Formula	Case	Functional	Isotropic ¹⁴N hfcc [MHz]	Dipolar hyperfine coupling T of ¹⁴N (A∥ = A_iso + 2T) [MHz]	¹⁴N nuclear quadrupole coupling constant [MHz]	∫(ρ↑ − ρ↓) dV over the atom's Voronoi cell [electrons]	s contribution to the site's PAW-sphere spin magnetisation [electrons]	Integrated p spin density inside the atomic PAW sphere [electrons]
wurtzite AlN	(Mg_Al–V_N) defect complex, charge -1, spin 1/2, about Cs symmetry, nucleus: N with 4 Al at 1.87 to 1.91 Å, 4.87 Å from the atom with the most spin, mean of 2 alike	HSE	21.6	1.88	-0.08	0.046	0.007	0.023